Simulation summary

According to vdW-DF3-opt1, SrSnP2O8 [P-3] has a conduction-band effective mass of 0.61 m0.